Calculated properties

r2SCAN ΔSCF on HSE06 geometries gives an O atom (bonded to 2 Si at 1.63 Å with an angle of 129°; 2.8 Å from the defect's centre; 2.1 Å into the amorphous SiO2 from the interface) at an O dangling bond (backed by one Si) with added OH (charge 0; 3.0 Å into the amorphous SiO2 from the interface) in a stack of SiO2 on Si(001) (remark: atoms' shifts narrowly missed their lab check; one small model of the interface) an O 1s chemical shift relative to the same atom in the absence of the defect of -0.21 eV.
r2SCAN-D4/SMD//B3LYP-D4 gives H3O⁺-mediated Ti–O bond hydrolysis in Ti(OH)3–OTi(OH)3 (TiO2 cluster model) in aqueous solution (hydrolysis in 1 M etchant with 3 extra explicit solvent waters) (remark: this method missed its lab check; the metal has fewer neighbors than in many solids, so may react far more easily than its film; the metal may hold too few waters; ωB97M-V's barriers on metals are below measured ones; forms with a further bridge, which can be much lower, were left out) a ΔG‡ at 25 °C (maximum rise in G from the reactants or any prior minimum) of 49.5 kJ mol⁻¹ and a log10 of the per-bond transition state theory rate in s⁻¹ at 25 °C in 1 M etchant of 4.1.
DD-PBE0 on HSE06 geometries gives H(i)–Y(Zr) in monoclinic zirconia (space group P2_1/c) (charge -1, spin 1/2, about C1 symmetry, nucleus: Zr with 7 O at 2.03 to 2.29 Å, 3.32 Å from the atom with the most spin) (remark: this charge is never the stable one) a net unpaired spin inside the atomic Voronoi polyhedron of 0.047 electrons.
DD-PBE0 on HSE06 geometries gives Ga on Ge's site next to S on Ge's site in diamond-cubic Ge (space group Fd-3m) (at the measured lattice, charge 0, spin 1/2, about C3v symmetry) (remark: the cell is far too small for this state; sensitive to the k-mesh) a total net spin on gallium atoms of 0.01 electrons, a total net spin on germanium atoms of 0.94 electrons and a total net spin on sulfur atoms of 0.05 electrons.
optB88-vdW//rev-vdW-DF2 gives RuCl4 adsorbed on Ru/Si-terminated CsCl-type RuSi(110) precovered with 4.1 N(CH3)2 per nm² (slab area 0.97 × 10⁻¹⁴ cm² per cell) (remark: the same calculation in rev-vdW-DF2 missed its lab check on clean surfaces; the surface itself rearranges; the layer rearranges into a higher form than its reference, and a lower one may exist; an adsorbed state may be short-lived) an adsorption energy, with more negative values meaning stronger binding of -1.85 eV and a shift in adsorption energy vs. the clean surface (positive if weaker) of 2.42 eV.
r2SCAN+rVV10 + transition-state theory with a kT/h prefactor predicts that a regular Si-N bond near the interface of nitrided SiO2 on the polar faces of 4H-SiC (1.2 Å into the 4H-SiC from interface 2, the C face, (000-1), of 4H-SiC against nitrided SiO2, total charge 0, reaction: Si-N + H2 → Si-H + H-N) (remark: one path at one site in one model; not checked against measurements) has a log10 of the ZPE-corrected forward rate constant in s⁻¹ at 125 °C of -10.5, a log10 of the ZPE-corrected forward rate constant in s⁻¹ at 400 °C of -0.7, a log10 of the ZPE-corrected reverse rate constant in s⁻¹ at 125 °C of 6.3 and a log10 of the ZPE-corrected reverse rate constant in s⁻¹ at 400 °C of 9.2.
ωB97X-D3(BJ) gives the product complex of the gas-phase protolysis Ni(CH2CHCH2)Cp + CH3C(O)OH → Ni(CH3C(O)O)Cp + CH3CHCH2 (singlet) a distance between the H and C atoms that become bonded in the reaction of 1.10 Å and a Mayer bond index of the H-C bond that the reaction creates of 0.95.
BEEF-vdW on rev-vdW-DF2 geometries gives an ordered monolayer of the phosphonic acid C18H39O3P (R-PO(OH)2 → RPO3H* + H*, R = octadecyl, H* on a surface anion) on bare rutile GeO2(110) (remark: this kind of calculation missed its lab check; sensitive to the slab's thickness; at one density or more, not every molecule is bonded to the surface; at one density or more, protons moved, so the layer isn't quite the equation's product) a surface coverage that minimizes the energy per molecule (out of 2.8, 3.74 and 4.2) of 2.80 molecules/nm².
r²SCAN predicts that K in solid solution in Ru2Al3 (space group I4/mmm) (rich limits from the elemental reference phases or the onset of spontaneous vacancy formation, neglecting secondary compound phases) (remark: this method missed its lab check; may not be converged with the cell's size; this route is in doubt) has an equilibrium activation energy for diffusion by the Ru vacancy mechanism, relative to its most stable site (Ru-rich limit) of 6.19 eV and a Q (V_Ru mechanism, equilibrium, Al-rich, from the most stable site) of 3.01 eV.
PBEsol on HSE06 geometries predicts that a Tc(Si) center in beta-silicon nitride (charge +1, spin 1, about Cs symmetry, nucleus: Si with 4 N at 1.71 to 1.75 Å, 2.95 Å from the atom with the most spin) (remark: the isotropic part lacks core polarization) has an isotropic hyperfine constant a(²⁹Si) of -18.3 MHz and an A_dip(²⁹Si) (A∥ = A_iso + 2A_dip) of -1.34 MHz.
GGA-PBEsol predicts that grain-boundary diffusion of Pd along the Σ11 (113)[1-10] symmetric tilt boundary of fcc Cu (remark: the same calculation in r2SCAN missed its lab check) has a substitutional palladium energy relative to the most stable palladium state there of 0.00 eV and an energy of the Pd_Cu–V_Cu pair relative to the most stable Pd state there of 1.02 eV.
r2SCAN+rVV10 predicts that the reaction Zr(OH)2* + F* + H2O(g) → Zr(OH)3* + HF(g) at the added Zr atom (originally bonded to 6 F) on β-phase ZrF4(100) with a single added ZrF4 unit (periodic surface cell, 1.54 nm² in area) (remark: not checked against measurements) has a reaction energy of ligand uptake of 0.28 eV.
r²SCAN predicts that an In atom (with a share of the trapped electrons; neighbours O at 2.10, 2.20, 2.27 and 2.29 Å; nearest metal In at 2.83 Å; 3.26 Å from the defect) at interstitial H (charge -1; as a hydroxyl; nearest metals In at 2.6 Å, In at 2.7 Å, In at 2.9 Å, In at 3.2 Å and In at 3.2 Å) in amorphous In2O3 (a-In2O3) (remark: not checked against measurements; a learned potential made the glass; metals trap two of the electrons, and in HSE06 such forms are almost never as stable as charge +1; includes a lasting rearrangement of the glass; without the cell's charged background, about 0.2 eV higher per unit of positive charge; with the core hole its sign may differ) has an In 1s binding energy shift without final-state effects, relative to the In average in the defect-free film of 0.35 eV and an In 1s binding energy shift in the initial-state approximation, relative to the same atom without the defect of 0.26 eV.
RPBE gives diffusion of the interstitial C in bulk θ-CuAl2 (remark: the same calculation in r2SCAN missed its lab check) a migration energy of 0.77 eV.
LAK on r2SCAN geometries predicts that an In atom (bonded to 6 O; 3.58 Å from the defect) at interstitial H (charge +1; as a hydroxyl; nearest metals Ga at 2.4 Å, In at 2.6 Å, In at 2.7 Å, In at 3.4 Å and In at 3.6 Å) in indium gallium oxide (amorphous, 3 In per 1 Ga) (remark: such values missed their lab check, which had only other elements; a learned potential made the glass) has a ¹¹⁵In nuclear quadrupole coupling constant (C_Q) of 311 MHz.
optB88-vdW//rev-vdW-DF2 predicts that Mo((CH3)3CN)2(N(CH3)2)2* dissociating to Mo(CH3C(CH2)(CH3)N)((CH3)3CN)(N(CH3)2)2* + H* on Mo(110) with θ(B) = 24.0 nm⁻² (slab area 1.75 × 10⁻¹⁴ cm² per cell) (remark: the same calculation in rev-vdW-DF2 missed its lab check on clean surfaces' barriers; the barrier may be far too high, as the path may not begin at the reactant's lowest pose; the search may have missed a lower arrangement of the layer) has a reaction barrier measured from the adsorbed reactant of 2.08 eV, an energy of the activated complex relative to the reactant in the gas phase of -2.22 eV and a TS energy shift, covered minus clean surface, gas-referenced of 1.60 eV.
HSE06 on r2SCAN geometries gives an O atom (bonded to 4 In; 3.31 Å from the defect) at an O vacancy holding one H (charge +1; as H on metal; the missing O was bonded to 4 In; nearest metals In at 2.1 Å, In at 2.2 Å, In at 2.6 Å, In at 2.6 Å and In at 3.7 Å) in amorphous 3:1:1 indium-gallium-zinc oxide (remark: such values missed their lab check; a learned potential made the glass) a ¹⁷O QCC (C_Q) of -4.86 MHz.
LC-ωPBE-D3(BJ)/SMD//B3LYP-D4 gives Si–O bond cleavage in Si(OH)2F-OH via acid hydrolysis with H3O⁺ in water (plus 3 explicit H2O, etchant conc. 1 M, proceeding associatively) (remark: this method missed its lab check; the change with temperature is unreliable; probably too high, as the hydronium must stay beside the bond) a log10 of the per-bond transition state theory rate in s⁻¹ at 80 °C in 1 M etchant of 1.1 and a log10 of the per-bond transition state theory rate in s⁻¹ at 160 °C in 1 M etchant of 1.3.
HSE06 gives Si(Y)–N(O) in cubic yttrium oxide (ground-state structure at each charge state q) (remark: not checked against measurements) a relaxation volume ΔV_rel of the +1 charge state, Fermi energy at the valence band edge of -10.5 Å3 and a charge-state +1 relaxation volume, Fermi level pinned to the conduction band edge of -5.9 Å3.
r2SCAN+rVV10 + harmonic transition-state theory on rescaled rev-vdW-DF2 geometries and vibrations predicts that outward diffusion of O at the Pd(111) surface (the most weakly bound atom of an adsorbed layer of 10.1 O atoms/nm² (6 per cell), with the others left on the surface, from its most stable site 2.15 to 4.3 Å deep to that up to 2.15 Å deep) (remark: not checked against measurements; the saddle leads to a state with another adatom moved) has a decimal logarithm of the rate constant k in reciprocal seconds at 200 °C of 6.1, a decimal logarithm of the rate constant k in reciprocal seconds at 300 °C of 7.4 and a decimal logarithm of the rate constant k in reciprocal seconds at 400 °C of 8.2.
G0W0@ωB97X-D3(BJ)//ωB97X-D3(BJ) gives gaseous RuCp(allyl) (name: (allyl)(cyclopentadienyl)ruthenium) (remark: not checked against measurements) a binding energy of occupied level 1, counted from the highest, with levels of like energy grouped of 7.0 eV, a binding energy of occupied level 2, counted from the highest, with levels of like energy grouped of 7.3 eV, a binding energy of occupied level 3, counted from the highest, with levels of like energy grouped of 7.8 eV, a binding energy of occupied level 4, counted from the highest, with levels of like energy grouped of 8.4 eV, a binding energy of occupied level 5, counted from the highest, with levels of like energy grouped of 9.7 eV and a binding energy of occupied level 6, counted from the highest, with levels of like energy grouped of 10.0 eV.
HISS gives F(i)–Al(Si) in quartz (silica) (space group P3_221) (total spin moment of 0 μB in the 0 charge state and 1 μB in the -1 charge state) (remark: the same atoms are lower as another defect; a lower electronic state was found; one vibration describes it poorly; such values missed their lab check) a HR factor, q = 0, starting at the q = -1 geometry of 62, an effective phonon energy ħΩ in charge state 0, along the 0/-1 configuration coordinate of 57 meV, a HR factor, q = -1, starting at the q = 0 geometry of 110 and an effective phonon energy ħΩ in charge state -1, along the 0/-1 configuration coordinate of 48 meV.
harmonic transition-state theory on rev-vdW-DF2 predicts that the reaction Cu(hfac)(cod)* → Cu(CF3C(O)CC(CF3)O)(cod)* + H* on Al/Cu-terminated η2-CuAl(001) (axes b < c < a) (cod: 1,5-cyclooctadiene, hfac: hexafluoroacetylacetonate) (remark: this method missed its lab check on barriers; an adsorbed state has a lower form, perhaps behind a barrier; it probably has a faster way to split) has a log10 of the forward rate coefficient in s⁻¹ at 200 °C of -10.1, a log10 of the forward rate coefficient in s⁻¹ at 300 °C of -6.0 and a log10 of the forward rate coefficient in s⁻¹ at 400 °C of -3.1.
r2SCAN+rVV10 gives a neutral Si atom on Ga's site in clean (110) surface of GaAs strained in-plane by +3.0% (slab model with a 1.44 nm² lateral cell) a q(Si) from Bader partitioning, first atomic layer of 0.73 e, a second-layer Si Bader charge of 1.04 e, a Bader charge of Si in layer 4 of 1.03 e and a Bader charge of the Si atom in the sixth atomic layer of 0.85 e.
HSE06 gives Va(O)–W(Hf) in m-hafnium oxide (charge +2, spin 1, on the O site with 3 Hf at a mean 2.08 Å, about C1 symmetry, nucleus: Hf with 7 O at 2.04 to 2.23 Å, 3.37 Å from the atom with the most spin) a net unpaired spin inside the atomic Voronoi polyhedron of 0.007 electrons, a l = 0 projected spin population in the atom's PAW sphere of 0.001 electrons and a d-orbital spin population in the atom's PAW sphere of 0.006 electrons.
r2SCAN molecular dynamics predicts that the recoil ejection of F from the surface of TiN(111), with a full layer of F in the places of the next N (PKA: F with 3 F–Ti bonds to the surface, depth from topmost atom: 0.02 Å, E_PKA = 7.286 eV, direction: outward normal, cell: 0.93 nm², temperature: 0 K, one trajectory) has a sphere-integrated magnetic moment on the F after 6.41 fs of 0.00 μB, a sphere-integrated magnetic moment on the F after 13.59 fs of 0.00 μB, a sphere-integrated magnetic moment on the F after 20.55 fs of 0.00 μB, a sphere-integrated magnetic moment on the F after 30.39 fs of 0.00 μB, a sphere-integrated magnetic moment on the F after 42.17 fs of 0.34 μB and a sphere-integrated magnetic moment on the F after 53.34 fs of 0.42 μB.
ωB97X-D3(BJ) predicts that gaseous Se(NH2)(NEt2)⁺ (doublet, cation of: amido(diethylamido)selenium) (remark: the ion is at best metastable) has a Hirshfeld charge q(Se) of 0.42 e, a sum of Hirshfeld atomic charges in the amido ligand of 0.11 e, a Hirshfeld partial charge on the diethylamino group of 0.46 e, a Se Hirshfeld spin population of 0.36, a Hirshfeld-integrated spin density on the amide (NH2) ligand of 0.03 and a Hirshfeld α − β electron population on the N(CH₂CH₃)₂ ligand of 0.62.
HSE06 predicts that H(i)–Ga(Ti) in rutile titanium dioxide (space group P4_2/mnm) (charge -1, spin 1/2, about C1 symmetry, nucleus: Ti with 6 O at 1.95 to 2.04 Å, with the most spin) (remark: hardly checked against measurements for such a metal; the orbital term is left out, and may be large) has a dipolar hyperfine constant T for ⁴⁷Ti (A∥ = a_iso + 2T) of 13.3 MHz.
HSE06 predicts that B(Si)–B(Si) in β-silicon carbide (3C polytype, charge -1, spin 1/2, about Cs symmetry, nucleus: B with 4 C at 1.67 to 1.79 Å, part of the defect, 1.67 Å from the atom with the most spin) (remark: in a test radical the isotropic part was over 25% off the all-electron value) has a smallest-magnitude principal value of the ¹¹B hyperfine tensor of -16.7 MHz, a ¹¹B principal hyperfine component A2 (intermediate in magnitude) of -20.6 MHz, a principal ¹¹B hyperfine coupling constant with the largest absolute value of -21.7 MHz and a core polarisation term of the ¹¹B isotropic HFCC of 1.46 MHz.
HSE06+D3(BJ) predicts that a Mo vacancy (V_Mo) close to the interface between amorphous SiO2 and the underlying monolayer MoS2 (3.1 Å into the monolayer MoS2 from interface 2, at a site bonded to 6 S, Fermi level at the VBM of monolayer MoS2, against bcc Mo) (remark: one site in one model; the carrier is trapped on other atoms nearby; a hybrid's energy for a metal is a doubtful reference; not checked against measurements) has a formation energy of the defect with charge q = -1 of 8.64 eV.
PBEsol (partly with r2SCAN force constants) + T-matrix and Boltzmann transport gives La on In's site in zinc-blende InAs (space group F-43m) (neutral, 1e20 defects/cm³, 300 K, relaxation-time approximation) (remark: the same calculation in r2SCAN missed its lab check; from a small supercell, whose images affect the defect strongly; the host's gap nearly or wholly closes in this functional) a phonon frequency at 50% thermal conductivity accumulation of 1.3 THz and a Λph at 50% cumulative κph of 110 nm.
PBEsol on HSE06 geometries gives vanadium replacing Al in corundum (alumina) (charge -1, spin 3/2, about C3 symmetry, nucleus: Al with 6 O at 1.84 to 2.01 Å, 2.78 Å from the atom with the most spin, mean of 3 alike) a quadrupole coupling constant CQ(²⁷Al) of 1.58 MHz and a net unpaired spin inside the atomic Voronoi polyhedron of 0.008 electrons.